formula	space group	theory	result
Ra2AgScO4	P4/mmm	r²SCAN	valence-band hole effective mass within the ab plane 1.3 mₑ; hole effective mass along c 1.4 mₑ
SrPuO2I	P2_1/m	r²SCAN+rVV10	effective hole mass parallel to b 29 mₑ
Li2CaCdCl6	R3	r²SCAN	valence-band hole effective mass within the ab plane 5.3 mₑ; hole effective mass along c 4.3 mₑ
RbZn4AsP2	P4/mmm	r²SCAN	valence-band hole effective mass within the ab plane 0.38 mₑ; hole effective mass along c 24 mₑ